Calculated properties

According to r2SCAN, SrMg2O3 in Immm (at 300 K) has a lattice thermal conductivity within one 100 nm grain (a) of 8.4 W/(m K), a lattice thermal conductivity within one 100 nm grain (b) of 8.6 W/(m K) and a lattice thermal conductivity within one 100 nm grain (c) of 5.1 W/(m K).